Calculated properties

## alpha-SnO, H–H defect pair (Hᵢ–Hᵢ), charge +2, C1 symmetry, local vibrational mode: the 5th highest of 6, a bend or wag of H across its bond to O
r2SCAN meta-GGA results
remark: the structure may be metastable in r2SCAN
isotope shift of the harmonic frequency on replacing both H atoms of the defect with D: -217.6 cm-1
harmonic frequency ratio r = ω(H,H)/ω(D,D) for the doubly deuterated defect: 1.353
change in harmonic vibrational frequency on ¹⁸O labelling of one ¹⁶O lying 0.99 Å from the H of the defect: -2.3 cm-1

## bare Co(0001), N atom (bonded to 3 C; one of 2 alike) of intact adsorbed 1,3-dimethylimidazol-2-ylidene, coverage 1.19 per nm²
PBEsol ΔSCF on r2SCAN+rVV10 geometries results
remark: not checked against measurements; the hole is probably overscreened in this small cell
core-level N 1s binding-energy shift (relative to N bonded to 3 C in gaseous IMe, after adding the adsorbate-free surface's work function): -0.19 eV

## Al–O cleavage of [Al(OH)₃-OSi(OH)₃]⁻(aq) by OH⁻(aq) (Al silicate cluster model), 3 further explicit waters, etchant at 1 mol/L, hydrolysis
r2SCAN-D4/SMD//B3LYP-D4 results
remark: this method missed its lab check; continuum solvation is poor at so high a charge; includes the metal's uptake of water; the metal may hold too few waters; forms with a further bridge, which can be much lower, were left out
Gibbs free energy of the product complex relative to the separated reactants at 25 °C: 2.8 kJ/mol

## reaction NiCp(NO)* → Ni(Cp)* + NO* on Ni-terminated δ-Ni2Si(100) (axes b < a < c) precovered with 2.9 N(CH3)2 per nm², 1.05 nm² cell
RPBE//rev-vdW-DF2 results
remark: the barrier may be too high, as the path starts above the reactants' lowest state; the layer rearranges into a higher form than its reference, and a lower one may exist
apparent activation barrier, referenced to the gas-phase reactant: 0.89 eV
difference in gas-referenced transition-state energy between the covered and clean surfaces (covered − clean): 1.78 eV

## amorphous In-Zn-O with In:Zn = 1:5, O atom (of a hydroxyl; neighbours Zn at 1.99 Å (which has 5 O), Zn at 2.03 Å (4 O), In at 2.57 Å (4 O); H at 0.994 Å; 0.99 Å from the defect) at interstitial H (charge -1; as a hydroxyl; nearest metals Zn at 2.4 Å, Zn at 2.4 Å, Zn at 2.7 Å, Zn at 2.7 Å and Zn at 3.0 Å)
HSE06 ΔSCF on r2SCAN geometries results
remark: a learned potential made the glass; it may ionize in a larger cell; metals trap two of the electrons, and in HSE06 such forms are almost never as stable as charge +1; includes a lasting rearrangement of the glass; without the cell's charged background, about 0.2 eV higher per unit of positive charge
ΔBE(O 1s) relative to the O mean in the defect-free film: 0.64 eV

## hydroxylated hexagonal La₂O₃(0001) surface with 10.0 OH/nm², reaction O-H* + O-Ta(NtBu)(NEt2)2* → (O)2Ta(NtBu)(NEt2)* + HNEt2 (later ligand exchange; following O-H* + Ta(NtBu)(NEt2)3 → O-Ta(NtBu)(NEt2)2* + HNEt2; the grafted Ta is bonded to one O and one OH of the surface), 1.20 nm² cell
ωB97M-V//r2SCAN+rVV10 results
remark: not checked against measurements
reaction energy to the separated products at the best site found: 0.37 eV

## amorphous Ga-Zn-O with Ga:Zn = 1:2, Zn atom (bonded to 4 O; 3.51 Å from the defect) at an O vacancy with one H 2.1 Å away (charge +1; as H on metal; the missing O was bonded to 3 Ga; the metals nearest to the vacant site are Ga at 1.9 Å, Ga at 2.2 Å, Ga at 2.4 Å, Zn at 2.6 Å and Zn at 2.7 Å)
r2SCAN meta-GGA results
remark: not checked against measurements; a learned potential made the glass; without the cell's charged background, about 0.2 eV higher per unit of positive charge; with the core hole its sign may differ
Zn 1s BE shift (initial state only) vs. mean Zn BE of the defect-free film: 0.35 eV
initial-state chemical shift of the Zn 1s XPS binding energy from the same atom's defect-free value: 0.04 eV

## stepped Au(100) surface with a single Nb adatom at a close-packed step
transition-state theory on PBEsol results
remark: the same calculation in r2SCAN+rVV10 missed its lab check on barriers; the adatom is metastable, as it's lower once it enters or rearranges the surface; the prefactor is assumed, and may be tenfold off
hopping rate per path along the step edge, at its foot, at 25 °C: 21000 s⁻¹
hopping rate per path along the step edge, at its foot, at 100 °C: 1.3e+06 s⁻¹
hopping rate per path along the step edge, at its foot, at 250 °C: 1.6e+08 s⁻¹
hopping rate per path along the step edge, at its foot, at 400 °C: 2.5e+09 s⁻¹

## wurtzite GaN [No. 186], F–Ca defect pair (Fᵢ–Ca_Ga), charge -2, Cs symmetry, local vibrational mode: the 7th highest of 8 found about its light atoms, in a phonon gap
r2SCAN meta-GGA results
remark: further local modes may be missing
fraction of the mode's kinetic energy localized on the defect's F atom: 0.71
fraction of the mode's kinetic energy on an N atom 2.33 Å from the defect's F (larger fraction of 2 such atoms): 0.04
KE(N)/KE(mode) for N at 2.33 Å from defect F (lower ratio of 2 such atoms): 0.04
fraction of the mode's kinetic energy on a nearby N atom (larger contribution of 2 such atoms): 0.02
mode kinetic energy fraction on the smaller contributor of 2 nearby N atoms: 0.02
polar angle θ of the displacement relative to c (defect F): 90 deg

## antimonselite (Sb₂Se₃), Au atom occupying a Sb lattice site (Au_Sb), on the 4c site with 6 Se neighbours at a mean 2.95 Å
HSE06 hybrid DFT results
nearest-neighbour Au–Se distance, charge state +4: 2.46 Å
off-centre displacement of the Au atom at charge +4: 0.66 Å
nearest-neighbour Au–Se distance, charge state 0: 2.49 Å
off-centre displacement of the Au atom at charge 0: 0.96 Å
nearest-neighbour Au–Se distance, charge state -1: 2.54 Å
off-centre displacement of the Au atom at charge -1: 0.96 Å

## reactant complex of the gas-phase insertion MoCp2Cl2 + SiH2 → Mo(SiH2Cl)Cp2Cl, singlet
PW6B95-D3(BJ)//ωB97X-D3(BJ) results
remark: not checked against measurements
enthalpy relative to the separated reactants at 298 K: -113.7 kJ/mol

## reaction SiHCl₃* → SiHCl₂* + Cl* on Si-terminated TaSi₂(101̄2) precovered with 3.9 N(CH₃)₂ per nm², 1.53 nm² cell
optB88-vdW//rev-vdW-DF2 results
remark: not checked against measurements; the layer rearranges into a higher form than its reference, and a lower one may exist
reaction energy with each species adsorbed separately: -0.08 eV

## unmodified AlN (101̄0) surface, ordered monolayer of the sulfonic acid C12H26O3S (R-SO3H → RSO3* + H*, R = dodecyl, H* on a surface anion)
r2SCAN+rVV10 on rev-vdW-DF2 geometries results
remark: this kind of calculation missed its lab check
grafting density σ with minimum energy per molecule (σ = 2.59, 3.24 or 4.32): 3.24 molecules/nm²

## NH₂/NH-terminated β-Si₃N₄(0001) (6.0 NH₂ nm⁻², 6.0 NH nm⁻²), band of the antisymmetric N-H stretch of weakly hydrogen-bonded NH2 bonded to Si (2 modes per cell) at the reacting site after the step N-H* + Mo(NtBu)2(NMe2)2 → N-Mo(NtBu)2(NMe2)* + HNMe2, 1.5 nm² cell
r2SCAN+rVV10 results
remark: the product may have lower forms
average length of the bonds undergoing the stretching vibration: 1.011 Å
Cartesian interatomic force constant along the bond: 42.0 eV/Å²
H-bond contact distance between H and N: 2.35 Å

## NiSi [No. 62], As–N complex, with As substituting for Si and N sitting off-center in the Ni vacancy,, MnP type structure, 96-site supercell, 4.15 Å apart, on lattice sites 3.48 Å apart, sharing no host neighbours, N beside 3 Si and 1 Ni
RPBE on rescaled r2SCAN geometries results
remark: not checked against measurements; may include binding to the vacancy beside N; the interaction reaches far, so further shells and periodic images may matter
binding energy Eb (positive values indicate an attractive interaction): -0.069 eV

## slab model of the orthorhombic Pca21 Hf₀.₅Zr₀.₅O₂ (011) surface (free-standing, 8 cation layers), polar axis c, Hf and Zr in alternate planes, with 1 H2O taken up on each face and 1 × (H⁺ taken off on the positive face and H⁺ added on the negative face) per 37 Å² cell
r2SCAN+rVV10 results
remark: not checked against measurements; the bare film is only metastable
energy change per cell on H₂O uptake, relative to the bare film (negative if favourable): -4.723 eV

## galena (PbS), Pt atom occupying a Pb lattice site (Pt_Pb), with the pure elements as reservoirs
HSE06 hybrid DFT results
remark: a hybrid suits this metal reservoir poorly; not checked against measurements
defect formation energy at mid-gap: 1.52 eV
favoured charge state with the Fermi energy at the middle of the band gap: -2 e
formation energy at the VBM for charge state +2: 1.43 eV
formation energy at the VBM for charge state 0: 1.54 eV
formation energy at the VBM for charge state -2: 2.32 eV

## monoclinic Ga₂O₃, vacancy–Ca defect pair (V_Ga–Ca_Ga), in its lowest form at each charge
HSE06 hybrid DFT results
remark: the supercell may bias an open shell's anisotropy; not checked against measurements
change in charged-state formation energy at EF = VBM, q = -1, hydrostatic ΔV/V = -1.5%: 190 meV
change in charged-state formation energy at EF = VBM, q = -1, hydrostatic ΔV/V = +1.5%: -215 meV
E_form(ε_biax = -2%) − E_form(ε_biax = 0), (001) plane, q = -1, EF = EV: 527 meV
E_form(ε_biax = +2%) − E_form(ε_biax = 0), (001) plane, q = -1, EF = EV: -798 meV
formation energy change ΔE_form at the VBM for defect charge -1 (uniaxial stress ∥ [100], -1% strain): 98 meV
formation energy change ΔE_form at the VBM for defect charge -1 (uniaxial stress ∥ [100], +1% strain): -112 meV

## N in a subsurface interstitial site below the Si-terminated (101̄1) face of MoSi₂ in its hexagonal form, the most weakly bound atom of an adsorbed layer of 5.6 N atoms/nm² (4 per cell), with the others left on the surface, most stable site up to 2.15 Å deep
r2SCAN+rVV10 on rescaled rev-vdW-DF2 geometries results
remark: the same calculation in rev-vdW-DF2 missed its lab check on pure metals; the layer reconstructs the surface, and other reconstructions may be lower; metastable, as a structure with another adatom moved lies lower; reference state: metastable, as a structure with another adatom moved lies lower
energy relative to the N adatom: 0.66 eV

## amorphous In-Ga-O with In:Ga = 3:1, O atom (bonded to 4 In; to 5 In without the defect; 2.83 Å from the defect) at an O vacancy (charge 0; the missing O was bonded to 3 In and 1 Ga; nearest metals Ga at 1.6 Å, In at 2.0 Å, In at 2.3 Å, In at 2.7 Å and Ga at 3.4 Å)
HSE06 on r2SCAN geometries results
remark: such values missed their lab check; a learned potential made the glass; it may ionize in a larger cell
¹⁷O QCC (C_Q): -1.98 MHz

## WO₃ in non-crystalline form, reaction W-O + HF → W-F + H-O of one molecule with one W-O bond, at one 1.69 Å bond picked as typical, with the attacked W bonded to 6 O, and the leaving O to 1 W
r2SCAN on r2SCAN+rVV10 geometries results
remark: barely checked against measurements; a learned potential made the glass; its cells are open ones, with large voids; probably about 0.2 eV too low, to judge by coupled cluster on molecules; the search is unsure in glasses with a metal; the attacked bond doesn't fully break
transition-state energy relative to the gas-phase molecule and pristine glass: 0.70 eV
activation energy Ea from the lowest-energy pre-reaction state at the bond: 1.05 eV

## protolytic elimination of CH₄ from GaH₂(CH₃) + H₂ to form GaH₃ in the gas phase
ωB97X-D3(BJ) results
length of the reacting Ga–C bond in the first reactant: 1.96 Å
Mayer's bond order for the reacting gallium-carbon bond in the first-listed reactant: 1.04
Hirshfeld charge q_Ga in reactant 1: 0.43 e
H-H bond length (reacting bond, second reactant): 0.76 Å
second-reactant H–H Mayer bond order for the bond that reacts: 1.00

## the reaction Rh(acac)(cod)* → Rh(acac)* + cod* on Rh(211) precovered with 5.6 CH3 per nm², 1.78 nm² cell, acac: acetylacetonate, cod: 1,5-cyclooctadiene
harmonic transition-state theory on rev-vdW-DF2 results
remark: this method missed its lab check on clean surfaces' barriers; the layer rearranges into a higher form than its reference, and a lower one may exist; a lower path may have been missed; DFT didn't follow the whole path; may be too fast, as any rise to the separated fragments isn't counted
log10(k1/s⁻¹), forward step, T = 200 °C: -19.4
log10(k1/s⁻¹), forward step, T = 300 °C: -13.8
log10(k1/s⁻¹), forward step, T = 400 °C: -9.9
log10 γ (reaction probability per gas-phase collision with the surface, no blocking by the layer, 300 °C): -25.0

## amorphous In-Ga-Zn oxide (In:Ga:Zn = 10:1:1), O atom (bonded to 2 In and 1 Ga; 2.51 Å from the defect) at interstitial H (charge -1; as H on metal; nearest metals In at 1.8 Å, In at 2.6 Å, In at 2.9 Å, In at 3.0 Å and In at 3.1 Å)
HSE06 on r2SCAN geometries results
remark: such values missed their lab check; a learned potential made the glass; the structure isn't a minimum in HSE06; usually not the lowest form at this charge
¹⁷O QCC (C_Q): 5.80 MHz

## the transition state of the gas-phase ligand exchange Ni(CH2CHCH2)Cp + SiCl(CH3)3 → NiCpCl + Si(CH2CHCH2)(CH3)3, triplet path
ωB97X-D3(BJ) results
distance between the Si and C atoms of the bond being made: 2.58 Å
Mayer bond order (MBO) of the Si–C bond being formed: 0.32

## amorphous In-Zn oxide (In:Zn = 5:1), O atom (bonded to 4 In; 3.84 Å from the defect) at an O vacancy holding one H (charge -1; as H on metal; the missing O was bonded to 4 In; nearest metals In at 1.9 Å, In at 2.0 Å, In at 2.3 Å, In at 2.9 Å and Zn at 3.7 Å)
r2SCAN meta-GGA results
remark: such values missed their lab check; a learned potential made the glass; it may ionize in a larger cell; metals trap two of the electrons, and in HSE06 such forms are almost never as stable as charge +1
¹⁷O QCC (C_Q): -1.42 MHz
EFG tensor asymmetry: 0.13

## first transition state in the aqueous cleavage of the Ga-O bond of Ga(OH)2(H2O)-OGa(OH)2(H2O) (a cluster model of Ga2O3) by NH2OH (by its O), 3 further explicit waters, etchant at 1 mol/L, a path on which the metal first binds the new group; at this point: Ga-O forms and H transfer
ωB97M-V/SMD//B3LYP-D4 results
WBI of the Ga–O bond to the leaving group: 0.46
leaving-oxygen IAO charge: -0.83 e

## additional O atom in a-Hf₄₁Si₁₁N₄₈, in one cell, at the most stable site, with nearby atoms Hf 2.13, Hf 2.18, Hf 2.21, Hf 2.34, Hf 2.35 Å away
r2SCAN meta-GGA results
remark: a learned potential made the glass
lowest of the three O vibrational frequencies with host atoms fixed: 419 cm-1
middle of the three O normal-mode frequencies in a rigid host: 499 cm-1
highest of the three local vibrational mode (LVM) frequencies of O in the frozen host: 512 cm-1

## missing Si atom close to the Si₂N₂O/Si(001) heterointerface, 5.2 Å into the Si from interface 1, at a site bonded to 4 Si, Fermi level at the VBM of Si, against Si
HISS results
remark: one site in one model; not checked against measurements
E^f (q = +2): 3.79 eV
E^f (q = 0): 3.79 eV

## amorphous In-Ga-Zn-O (In:Ga:Zn = 2:1:2), O atom (bonded to 2 In and 1 Zn; to 3 In and 1 Zn without the defect; 3.35 Å from the defect) at an O vacancy (charge 0; the missing O was bonded to 2 In, 1 Ga and 1 Zn; nearest metals Zn at 1.5 Å, Ga at 1.6 Å, In at 2.7 Å, In at 2.7 Å and Zn at 3.2 Å)
r2SCAN meta-GGA results
remark: not checked against measurements; a learned potential made the glass; with the core hole its sign may differ
O 1s BE shift (initial state only) vs. mean O BE of the defect-free film: -0.59 eV
initial-state chemical shift of the O 1s XPS binding energy from the same atom's defect-free value: -0.06 eV

## amorphous SiO_x (x = 1.75) in a supercell of composition Si₄₀O₇₀, reaction Si-Si + NH3 → Si-NH2 + H-Si of one molecule with one Si-Si bond, at one 2.3 Å bond picked for a low product, with the attacked Si bonded to 3 O and 1 Si, and the leaving Si to 3 O and 1 Si at angles of 110°, 110° and 111° to the bond
r2SCAN+rVV10 results
remark: barely checked against measurements; the glass is a bond-switching model; other bonds change too; probably about 0.2 eV too low, to judge by coupled cluster on molecules
transition-state energy relative to the gas-phase molecule and pristine glass: 2.16 eV
activation energy Ea from the lowest-energy pre-reaction state at the bond: 2.27 eV

## fluorinated monoclinic ZrO2(001), with 7.5 bridging F per nm², recoil ejection of O from the surface, kick along the outward normal to the O atom, which has 3 O-Zr bonds to the surface and lies 1.75 Å below the highest atom, 1.07 nm² cell at 0 K
r2SCAN molecular dynamics results
remark: not checked against measurements; from the kinematics of one elastic head-on hit from behind, so not a sputtering threshold
lowest helium ion kinetic energy that can impart the threshold recoil: 18.7 eV
lowest neon ion kinetic energy that can impart the threshold recoil: 12.1 eV
lowest argon ion kinetic energy that can impart the threshold recoil: 14.6 eV
lowest krypton ion kinetic energy that can impart the threshold recoil: 22.2 eV
lowest xenon ion kinetic energy that can impart the threshold recoil: 30.9 eV
knock-on threshold (incident electron energy): 80.8 keV